double perovskite Sr2MgWO6 [I4/m, tetragonal]; MPB, on r²SCAN with the gap of HSE06; smallest centre-to-centre separation of a waveguide pair at λ = 450 nm: 731 nm
cristobalite-type BAsO4; MPB, on r²SCAN with the gap of HSE06; smallest centre-to-centre separation of a waveguide pair at λ = 450 nm: 1457 nm
Sr5Nb4O15 [P-3c1]; MPB, on r²SCAN with the gap of HSE06; smallest centre-to-centre separation of a waveguide pair at λ = 450 nm: 679 nm
1:2 ordered perovskite Ba3MgNb2O9; MPB, on r²SCAN with the gap of HSE06; smallest centre-to-centre separation of a waveguide pair at λ = 450 nm: 689 nm
1:2 ordered perovskite Ba3MgTa2O9; MPB, on r²SCAN with the gap of HSE06; smallest centre-to-centre separation of a waveguide pair at λ = 450 nm: 755 nm